Simulation summary

HSE06-D3(BJ)//r²SCAN+rVV10 run on a-SiO2 with a surface Si-CH3 concentration of 4.1 × 10¹⁴ cm⁻², etch step (*O)2Si(CH3)2 + HF(g) + H2O(g) → (*O)SiF(CH3)2 + *OH + H2O(g) (HF breaking the Si-O back bond, with H2O as the proton's relay), central Si with r(Si–O) = 1.64, 1.65 Å and r(Si–C) = 1.84, 1.85 Å before reaction, scissile bond 1.65 Å, A_cell = 1.45 nm² (remark: not checked against measurements; a better way to the gas may need less; may include the release of crowding strain; one patch of a glass that a learned potential made; one site of one small amorphous model) finished: desorption energy of the gaseous product = 0.18 eV
RPBE//r²SCAN+rVV10 run on hydroxylated (-111) surface of monoclinic HfO2, with 2.3 terminal OH, 2.3 bridging OH and 2.3 H2O per nm², etch step *Hf + *OH + HF(g) → *Hf-F + H2O(g) (HF turning OH into H2O), simulation cell with a 1.31 nm² cross-section parallel to the surface (remark: not checked against measurements; a better way to the gas may need less) finished: desorption energy of the gaseous product = 0.38 eV
RPBE//r²SCAN+rVV10 run on stepped H-covered Si(001)-(2×1) with SB steps of the nonrebonded type, reaction H* + H* → H2(g) (recombinative desorption) at two neighbouring atoms of a step's edge (Si-H and Ge-H), cell cross-section 4.73 nm² parallel to the surface (remark: not checked against measurements; a state with two lone dangling bonds may have a lower, spin-polarized form; includes a rearrangement after desorption; its electronic state is in doubt) finished: desorption energy of the gaseous product = -0.17 eV
ωB97M-V//r²SCAN+rVV10 with a CCSD(T) cluster correction run on Cl-passivated Si(001)-(2×1), reaction SiH4(g) + Cl* → SiH3* + HCl(g) (exchange with a surface group; the two bonds swap partners) at a surface Si atom, cell cross-section 2.36 nm² parallel to the surface (remark: not checked against measurements; includes a rearrangement after desorption; other bonds change too) finished: desorption energy of the gaseous product = -0.11 eV
rev-vdW-DF2//r²SCAN+rVV10 run on Mo(110) with 3.6×10¹⁴ cm⁻² Cl adsorbed on the terrace, etch step *MoOCl2 + *Cl → MoOCl3(g) (the Mo is an adatom, and takes Cl from the terrace), simulation cell with a 1.12 nm² cross-section parallel to the surface (remark: not checked against measurements; the open-shell product is less sure; the product is barely a minimum) finished: desorption energy of the gaseous product = 4.90 eV
ωB97M-V//r²SCAN+rVV10 with a CCSD(T) cluster correction run on beta-Si3N4 (0001) surface bearing 6.0 OH and 6.0 NH per nm², etch step (*N)2(*NH)SiF + HF(g) + H2O(g) → (*N)(*NH)SiF2 + *NH + H2O(g) (HF breaking the Si-N back bond (to *N), with H2O as the proton's relay), simulation cell with a 1.50 nm² cross-section parallel to the surface (remark: not checked against measurements; a better way to the gas may need less; the surface is metastable, as it has a lower form) finished: desorption energy of the gaseous product = 0.51 eV